| crystal | case | theory | remark | result |
|---|---|---|---|---|
| 4H-SiC | nitrogen–gallium defect pair (N_C–Ga_Si), 4H polytype, charge 0, on the Si site with 4 C at 1.89 to 1.90 Å and the C site with 4 Si at 1.88 to 1.90 Å, atom: C with 3 Si at 1.85 to 1.86 Å and 1 Ga at 1.97 Å, 2.0 Å from the defect | r2SCAN meta-GGA | - | ground-state Bader charge of C -2.54 e; change in C Bader charge relative to the perfect crystal 0.23 e |
| clean monoclinic HfO₂(001) surface | C atom (bonded to 3 H and N; one of 6 alike) of intact adsorbed HfCp(NMe2)3, adsorbate coverage of 0.95 per nm² | r²SCAN on r²SCAN+rVV10 geometries | the surface is metastable, as it has a lower form; partly dissociated, with a bond stretched by over 18%; a bond of the surface opens | ground-state Bader charge of C 0.41 e; final-state partial charge on C from Bader analysis, including the charge of the core hole -0.73 e; increase in the adsorbate's Bader electron population with the core hole (an overestimate of the charge transfer) 0.18; initial-state ΔBE(C 1s) range across like atoms (max − min) 1.06 eV |
| low-cristobalite SiO₂ (101) facet terminated by single silanols at 4.9/nm² | C atom (in C7H9O3Ru; bonded to H, O and 2 C; one of 2 alike) of the adsorbed product of the step O-Ru(EtCp)* + O3 → O-Ru(EtCpO3)* (earlier: Ru(EtCp)(dmpd) binds at O-H and loses dmpd as Hdmpd; dmpd = 2,4-dimethylpentadienyl), adsorbate coverage of 0.61 per nm² | r²SCAN on r²SCAN+rVV10 geometries | the product may have lower forms | ground-state Bader charge of C 0.43 e; final-state partial charge on C from Bader analysis, including the charge of the core hole -0.58 e; increase in the adsorbate's Bader electron population with the core hole (an overestimate of the charge transfer) 0.14 |
| hydroxyl-terminated α-Al₂O₃(0001) at a bridging OH coverage of 15.3 nm⁻² | C atom (in C4FeO4; bonded to O and Fe; C-O 1.15 Å, C-Fe 1.79 Å; one of 2 alike) of the adsorbed product of the step Fe(CO)5 → Fe(CO)4* + CO, adsorbate coverage of 0.73 per nm² | r²SCAN on r²SCAN+rVV10 geometries | the product may have lower forms | ground-state Bader charge of C 0.98 e |